Computed values

Crystal	Space group	Case	Method	Remark	Result
PtAl2	Fm-3m	Ti migration by the vacancy mechanism, on Al's site, paired with a vacancy of Al	RPBE on r2SCAN geometries	not checked against measurements; activation energies built on it missed their lab check	migration barrier in all three dimensions 1.05 eV; maximum saddle-point energy of the dopant-moving jumps, with the lowest dopant–vacancy pair as zero 0.92 eV
second transition state in the aqueous cleavage of the Si-O bond of Si(CH3)2(OH)-OSiH3 (a cluster model of a low-k organosilicate) by HF with HCl	-	3 further explicit waters, etchant at 1 mol/L, its parts already together, associative path; at this point: H transfer	B3LYP-D4/C-PCM	-	Si(central)–O(leaving) bond length 1.767 Å; abs(ν<sub>imag</sub>) 422 cm-1
an O vacancy with added NH near the interface of amorphous Al2O3 on β-Ga2O3(-201)	-	1.1 Å into the amorphous Al2O3 from interface 1	r²SCAN	one site in one model; a lower structure may be missing; the passivant doesn't stay bonded at the defect; its depth differs with its charge; not checked against measurements	energy released on binding a free NH radical (positive if bound), charge +2 throughout 2.85 eV; binding energy (positive if bound) relative to a free NH radical (Fermi level at the VBM of β-Ga2O3) 2.85 eV
amorphous In-Ga oxide (In:Ga = 1:2)	-	Ga atom (bonded to 4 O; to 5 O without the defect; 2.25 Å from the defect) at an O vacancy (charge +2; the missing O was bonded to 2 In and 2 Ga; nearest metals In at 2.0 Å, Ga at 2.3 Å, Ga at 2.4 Å, In at 2.5 Å and In at 3.5 Å)	HSE06 on r2SCAN geometries	such values missed their lab check; a learned potential made the glass	⁷¹Ga quadrupolar coupling constant C_Q -24.1 MHz